Formula	Symmetry	Case	Theory	Result
Co4NiPt4Cu	Cm, No. 8	-	PBEsol+DMFT	largest lasting moment of a d shell in the paramagnet 1.351 μB; largest instantaneous moment of a d shell 1.804 μB; mass enhancement of the quasiparticles 2.749
Sc7Ni2Te2	Imm2, No. 44	-	PBEsol+DMFT	largest lasting moment of a d shell in the paramagnet 0.000 μB; largest instantaneous moment of a d shell 1.035 μB; mass enhancement of the quasiparticles 1.022
Ti3CoS6	R-3	-	PBEsol+DMFT	largest lasting moment of a d shell in the paramagnet 0.942 μB; largest instantaneous moment of a d shell 1.602 μB; mass enhancement of the quasiparticles 2.247
SrCaFePbO6	F-43m, No. 216	-	PBEsol+DMFT	largest lasting moment of a d shell in the paramagnet 3.705 μB; largest instantaneous moment of a d shell 3.870 μB
Ti2MoSeTe5	Cm, No. 8	-	PBEsol+DMFT	largest lasting moment of a d shell in the paramagnet 0.493 μB; largest instantaneous moment of a d shell 1.867 μB; mass enhancement of the quasiparticles 1.230
MnFeGe2	P4/mmm, No. 123	(100) biaxial strain, ε = -1.5%	PBEsol+DMFT	largest lasting moment of a d shell in the paramagnet 0.679 μB; largest instantaneous moment of a d shell 2.017 μB; mass enhancement of the quasiparticles 1.633
NiGa2S4 (nickel gallium sulfide)	C2/m, No. 12	biaxially strained by -4.5% in the (001) plane, cell otherwise fixed	PBEsol+DMFT	largest lasting moment of a d shell in the paramagnet 0.985 μB; largest instantaneous moment of a d shell 1.293 μB
V3Se4	P-1, No. 2	uniaxially strained by +1.5% along [100]	PBEsol+DMFT	largest lasting moment of a d shell in the paramagnet 2.187 μB; largest instantaneous moment of a d shell 2.598 μB
NiCr2S4	Fd-3m, No. 227	-	PBEsol+DMFT	largest lasting moment of a d shell in the paramagnet 2.723 μB; largest instantaneous moment of a d shell 3.065 μB
AgCu4CoSn2	Pmm2, No. 25	(010) biaxial strain, ε = -2%	PBEsol+DMFT	largest lasting moment of a d shell in the paramagnet 0.923 μB; largest instantaneous moment of a d shell 1.553 μB; mass enhancement of the quasiparticles 2.096
VSn2PtSe8	P3m1, No. 156	uniaxially strained by +1.6% along [0001], zero transverse strain	PBEsol+DMFT	largest lasting moment of a d shell in the paramagnet 1.615 μB; largest instantaneous moment of a d shell 2.233 μB; mass enhancement of the quasiparticles 2.714
V4CrCo3	P4/mmm, No. 123	(001) biaxial strain, ε = +2%	PBEsol+DMFT	largest lasting moment of a d shell in the paramagnet 0.717 μB; largest instantaneous moment of a d shell 1.960 μB; mass enhancement of the quasiparticles 1.828
LiYNiSn	F-43m, No. 216	-	PBEsol+DMFT	largest lasting moment of a d shell in the paramagnet 0.022 μB; largest instantaneous moment of a d shell 0.982 μB
Ni2AuSn4	R-3m, No. 166	(11-20) biaxial strain, ε = +1.2%	PBEsol+DMFT	largest lasting moment of a d shell in the paramagnet 0.028 μB; largest instantaneous moment of a d shell 0.955 μB; mass enhancement of the quasiparticles 1.119
V3Co2	P4/mmm, No. 123	-	PBEsol+DMFT	largest lasting moment of a d shell in the paramagnet 0.769 μB; largest instantaneous moment of a d shell 1.963 μB; mass enhancement of the quasiparticles 1.888
CsNiBr3 (cesium nickel tribromide)	P6_3/mmc, No. 194	-	PBEsol+DMFT	largest lasting moment of a d shell in the paramagnet 1.876 μB; largest instantaneous moment of a d shell 1.910 μB